With LAK on r2SCAN geometries, we obtain for an O atom (neighbours Ga at 1.89 Å (which has 5 O), In at 2.18 Å (6 O), In at 2.24 Å (5 O), In at 2.26 Å (6 O); 3.58 Å from the defect) at an O vacancy holding one H (charge 0; as H on metal; the missing O was bonded to 2 In and 2 Ga; nearest metals In at 1.8 Å, Ga at 2.1 Å, In at 2.5 Å, Ga at 2.9 Å and In at 3.0 Å) in a-In-Ga-O (cation ratio In:Ga = 2:1) (remark: a learned potential made the glass; it may ionize in a larger cell; this form is never the stable one in HSE06) a net s spin on the atom (in its PAW sphere) of 0.005 electrons and a net p spin on the atom (in its PAW sphere) of 0.049 electrons.
With LAK ΔSCF on r2SCAN geometries, we obtain for an O atom (neighbours Ga at 1.88 Å (which has 4 O), Ga at 1.91 Å (4 O), Zn at 1.91 Å (3 O); 2.35 Å from the defect) at an O vacancy (charge +2; the missing O was bonded to 1 Ga and 3 Zn; nearest metals Ga at 2.1 Å, Zn at 2.2 Å, Zn at 2.3 Å, Zn at 2.4 Å and Zn at 3.7 Å) in a-Ga-Zn-O (cation ratio Ga:Zn = 1:1) (remark: not checked against measurements; a learned potential made the glass; without the cell's charged background, about 0.2 eV higher per unit of positive charge) a core-level O 1s binding-energy shift (relative to its element's mean in the defect-free film) of 0.77 eV.
With r2SCAN on HSE06 geometries, we obtain for a pair made of H in an interstitial position and Ca replacing Y (H$_{i}$–Ca$_{Y}$) in cubic O$_{3}$Y$_{2}$ (charge -1, spin 1/2, on the Y site with 6 O at a mean 2.28 Å, about C1 symmetry, nucleus: O with 1 H at 2.09 Å, 3 Y at 2.24 to 2.32 Å and 1 Ca at 2.38 Å, 2.09 Å from the atom with the most spin) (remark: this charge is never the stable one) a quadrupole coupling eQVzz/h of ¹⁷O of -3.14 MHz and a net spin on the atom (in its Voronoi cell) of 0.205 electrons.
With DFT (r2SCAN), we obtain for C replacing O (C$_{O}$) in monoclinic O$_{2}$Zr (at the O site with 3 Zr neighbors (average distance 2.09 Å), spin moment 1 μB in the +1 charge state and 0 μB in the 0 charge state, with the 0 charge state in a metastable structure) (remark: one charge is never the lowest (negative U); such energies were too low in their lab check) a vertical emission energy if radiative (electron capture at charge +1) of 0.46 eV and a vertical photoionization energy (electron release from charge 0) of 2.42 eV.